Calculated properties

Ba3HfSnO7 (space group I4mm)
functional: HSE
calculated band gap: 4.5 eV

Co₂FeHf₂ (space group No. 71)
functional: r²SCAN
calculated band gap: 0.0 eV

Mn₂Zr₂CSn₂ (space group No. 139)
functional: HSE
calculated band gap: 0.0 eV

Mn3FeCo2Ni6 (space group Pmm2), -1% biaxial strain in the (001) plane
functional: r²SCAN
remark: doubtful: it relaxed to a cell whose proportions differ from the given one's by over 8%
calculated band gap: 0.0 eV

Sc2TeSe (space group P1)
functional: HSE
calculated band gap: 0.0 eV

ordered PtSn₀.₅Ge₀.₅Se (space group No. 4)
functional: GLLB-SC
calculated band gap: 0.2 eV

black orthorhombic cesium lead iodide, (001)-plane biaxial strain: +0.75%
functional: HSE
calculated band gap: 3.2 eV

HgMg2Zn2SeTe4 (space group Cm), -1% biaxial strain in the (010) plane
functional: GGA-PBEsol
calculated band gap: 0.3 eV

pyrite-type silicon diphosphide
functional: HSEsol
calculated band gap: 0.0 eV
measured: SiP2 (phase not stated): band gap = 2.0 eV

C₄F₁₂O₅Sb₂ (space group No. 15), at 1 GPa
functional: DD-PBE0
calculated band gap: 9.3 eV

Y₄As₃Bi (space group No. 65)
functional: HSE
calculated band gap: 0.0 eV

ordered Sr₀.₅Ca₀.₅Cu₂O₂ (space group No. 119), +6.75% shear, axes [100] and [001]
functional: B1WC
remark: doubtful: the cells may differ in a second way, such as a distortion that only some of them made, so their differences needn't come from the stated change
calculated band gap: 2.8 eV

C₁₀H₇F₂NO₃S (space group No. 2)
functional: DD-RSH-CAM
calculated band gap: 6.1 eV

ordered GaAlTe₂.₅Se₀.₅ (space group No. 1)
functional: DFT-LDA
calculated band gap: 0.7 eV

LaRuOsSi2 (space group I-4m2)
functional: AM05
calculated band gap: 0.0 eV

C₈H₁₈N₂Te₄ (space group No. 12), (100)-plane biaxial strain: +0.75%
functional: HSE06+D3(BJ)
calculated band gap: 1.3 eV

C₇H₆ClNO₄S (space group No. 2), [001] axis strained by -1.5%, remaining dimensions unchanged
functional: HSE06+D3(BJ)
calculated band gap: 3.6 eV

Ti2V3Rh (space group R-3m)
functional: HSE
calculated band gap: 0.0 eV

Te₂Se (space group No. 160), (0001)-plane biaxial strain: +2.4%
functional: DFT-LDA
calculated band gap: 0.2 eV

ZnBr2 (space group I-42d)
functional: DD-r2SCANH
calculated band gap: 5.9 eV

InSnS3 (space group C2/m), on the lattice of InGeS3
functional: GW (G0W0@HSE06)
calculated band gap: 2.0 eV

TaTi2SiC4 (space group P3m1)
functional: r²SCAN
calculated band gap: 0.0 eV

ordered Cd₀.₇₅Mg₀.₁₂₅Zn₀.₁₂₅S₀.₇₅Se₀.₂₅ (space group No. 42), (010)-plane biaxial strain: +1.2%
functional: M06-SX
calculated band gap: 2.1 eV

Be2Hg3SSe4 (space group I-4m2)
functional: HSE
calculated band gap: 0.6 eV